low-density amorphous structure of InGaZnO4 at 5.53 grams per cubic centimetre, O atom (neighbours In at 2.07 Å (which has 6 O), In at 2.10 Å (5 O), In at 2.12 Å (5 O); 2.43 Å from the defect) at an O vacancy (charge +2; the missing O was bonded to 2 In, 1 Ga and 1 Zn; nearest metals Zn at 2.2 Å, In at 2.5 Å, In at 2.6 Å, Ga at 3.0 Å and Ga at 3.3 Å)
functional: LAK ΔSCF on r2SCAN geometries
remark: not checked against measurements; a learned potential made the glass; includes a lasting rearrangement of the glass; without the cell's charged background, about 0.2 eV higher per unit of positive charge
O 1s XPS binding energy shift vs. the mean over O atoms in the defect-free film: -0.92 eV